Calculated properties

## CuAlBi (P63mc)
WC results
electronic density of states near the Fermi level (within about 0.2 eV): 0.415 states/eV per atom

## RbNa2P (R-3m)
DFT-PBEsol results
K_0: 14 GPa

## Be2Si2PSb3 (C2)
mBEEF results
formation enthalpy: -0.05 eV per atom

## SrGaAlS4 (P4/nbm)
DFT-PBEsol results
remark: without LO-TO splitting
maximum zone-center phonon frequency (no LO-TO splitting): 479 cm^-1

## Ac3H3I2ClBr3 (Cm)
HSE06+D3(BJ) results
V/N: 28.1 Å³ per atom

## Ta3MoO6 (R3)
PET-OMat-S (machine-learned potential) results
remark: doubtful: the cell is unstable against strain in DFT
single-crystal elastic constant C44: 126.5 GPa
ν_VRH: 0.429

## SrLa2O4 (C2/m)
mTASK results
calculated electronic band gap: 4.56 eV

## BaCdCu (P-6m2)
LDA (VWN) results
electronic density of states near the Fermi level (within about 0.2 eV): 0.660 states/eV per atom
mean Fermi speed: 5.397 10⁵ m/s

## W3N2 (R-3m)
DFT (LDA) results
electronic density of states near the Fermi level (within about 0.2 eV): 0.495 states/eV per atom

## ZrGeS2Se2 (P-3m1)
rVV10 results
lowest zone-center optical phonon frequency (negative if imaginary): 23.15 cm^-1

## SrAuSb (P63/mmc)
DFT-PBEsol results
lowest zone-center optical phonon frequency (negative if imaginary): 20.27 cm^-1

## Au2MnGeS4 (I-4)
DFT-PBEsol results
remark: doubtful: the gap is so narrow that the bands may be inverted
hole effective mass m_h* harmonically averaged over directions: 0.251 m0